1. the reaction AlH(CH3)2* → Al(CH3)2* + H* on Al-terminated RuAl(100) precovered with 1.9 chd per nm², 1.61 nm² cell, chd: 1,3-cyclohexadiene: rev-vdW-DF2 (remark: the program warned about an electronic state) stretched Al-H bond length in the TS geometry (bond breaking) 3.69 Å, imaginary frequency of the transition state (magnitude, rigid slab) 276 cm-1, q_Bader(ads) at the TS -0.39 e, zero-point energy correction to the forward activation energy -0.10 eV